Computed values

## NaCl-type CdSe, (110) in-plane biaxial strain of +1.2%
HSE06 results
strain energy: 2.417 meV per atom
mean in-plane stress σ∥ (positive = tensile): 1.388 GPa

## AgF in No. 194, (0001) in-plane biaxial strain of +2.4%
HSE06 results
remark: doubtful: it relaxed to a cell whose proportions differ from the given one's by over 8%
calculated direct gap Eg,dir: 1.961 eV
strain energy: 2.396 meV per atom
mean in-plane stress σ∥ (positive = tensile): 1.059 GPa
expt.: unstrained AgF (Fm-3m): smallest direct gap 4.63 eV (single crystal, direct transition at zone centre)